Formula	Space group	Method	Remark	Maximum zone-center phonon frequency (no LO-TO splitting) [cm⁻¹]
Bi5SbS3Te6	Cm	PET-OMAD-S+D3(BJ) (machine-learned potential)	without LO-TO splitting	216
barium copper hafnium sulfide Ba2Cu2HfS5	C2/m	DFT (PBEsol)	without LO-TO splitting	342
cesium calcium iodide Cs2CaI4	I4/mmm	DFT (PBEsol)	without LO-TO splitting	194
In8Te2Se3S3	Cm	rVV10	without LO-TO splitting	260
Ti4InC2P	P-6m2	DFT (PBEsol)	without LO-TO splitting	622
Au3In5Sn	Imm2	DFT (PBEsol)	without LO-TO splitting	143
ZnAlAsS	R3m	DFT (PBEsol)	without LO-TO splitting	406
HgZnSSe	Pm	DFT (PBEsol)	without LO-TO splitting	297
Mg3Y3CuSi2	P-62m	DFT (PBEsol)	without LO-TO splitting	303
titanium indium nitride Ti6In2N	P-3m1	DFT (PBEsol)	without LO-TO splitting	575
Pd8In	I4/mmm	DFT (PBEsol)	without LO-TO splitting	199
Co3Pd3Ni	R3m	PET-OMat-S (machine-learned potential)	without LO-TO splitting	256
Ni3GeSi2	P21/m	SevenNet-0 (machine-learned potential)	without LO-TO splitting	387
Y5PdTe4	I4/m	DFT (PBEsol)	without LO-TO splitting	175
CaPd2NiGa4 intermetallic	R-3m	r2SCAN meta-GGA	without LO-TO splitting	203
YScCu intermetallic	P4/nmm	PET-OMAD-S (machine-learned potential)	without LO-TO splitting	257